First-principles data

According to DFT-PBE, Au4Pb2P3Sb (Cm) has a density of states within about 0.2 eV of the Fermi level of 0.339 states/eV per atom.

At the DFT-PBE level, a free-standing 2D crystal of TiTe2 (titanium ditelluride) (+2.4% in-plane biaxial strain) shows a density of states within about 0.2 eV of the Fermi level of 0.437 states/eV per atom, an energy relative to the unstrained cell of 7.284 meV/atom and a mean in-plane stress, positive in tension of 1.243 N/m.

According to DFT-r2SCAN, PtCo3Ge2Si2 (Pm, No. 6) (uniaxial strain ε = -1% along [001]) has a density of states within about 0.2 eV of the Fermi level of 0.384 states/eV per atom, an energy relative to the unstrained cell of 0.941 meV/atom and a uniaxial stress, positive in tension of -2.040 GPa.

According to WC, MoVC2 (Pmma) has a density of states within about 0.2 eV of the Fermi level of 0.624 states/eV per atom.

According to PW91, SnGe5Si2 (P3m1, No. 156) has a density of states within about 0.2 eV of the Fermi level of 0.071 states/eV per atom.

According to DFT-PBEsol, Ta2CO (P-6m2, No. 187) (pressurized to 15 GPa) has a density of states within about 0.2 eV of the Fermi level of 0.043 states/eV per atom.

At the PBE+D3(BJ) level, GeSSe (P-3m1) shows a density of states within about 0.2 eV of the Fermi level of 0.206 states/eV per atom.

At the DFT-PBE level, IrPtSi2 (P21/m) (+0.5% biaxial strain in the (010) plane) shows a density of states within about 0.2 eV of the Fermi level of 0.132 states/eV per atom.